Simulation summary

Calculations on the (100) surface of Co2NiAl in I-4m2 (3.6 Å film) with r2SCAN meta-GGA yield a net magnetization of 0.95 μ_B/atom.

Calculations on a (110)-oriented film of Ni4 Pd1 (~8 Å thick ({210} of the parent cubic lattice), outermost Ni replaced by Fe) with HSEsol yield a net magnetization of 1.29 μ_B/atom.

With DFT (PBEsol), we obtain for the (100) surface of TiNi8 in I4/mmm (14.9 Å film) a net magnetization of 0.29 μ_B/atom.

Calculations on a freestanding sheet of trigonal Fe1 Ta1 Te2 in P3m1, #156 (2-layer) with HSE06+D3(BJ) (remark: doubtful: the cells may be in different spin or electronic states, so their differences needn't come from the stated change) yield a net magnetization of 0.27 μ_B/atom.